First-principles data

Q: What does PBEsol give for a random distribution of Hf on the Ta sublattice of cubic Ta (space group Im-3m) (defect-to-lattice-site ratio 3.0:100)?
A: The electronic density of states at the Fermi energy, N(EF) is 1.2 states/(eV atom).

Q: What does transition-state theory on RPBE//r²SCAN+rVV10 give for the reaction H2(g) + Cl* → H* + HCl(g) (exchange with a surface group; the molecule's H atom bonds to the surface group's Cl atom, and the rest of the molecule stays on the surface) at a surface In atom on otherwise clean InSb(110) surface (H bonded to a neighbouring Sb, A = 1.80 nm² per cell) (remark: not checked against measurements)?
A: The decadic logarithm of the rate per available site in 1/s, from the gas phase over the barrier, at 1 Torr and 300 °C is -6.0, the decadic logarithm of the rate per available site in 1/s, from the gas phase over the barrier, at 1 Torr and 400 °C is -4.5 and the decadic logarithm of the rate per available site in 1/s, from the gas phase over the barrier, at 1 Torr and 500 °C is -3.4.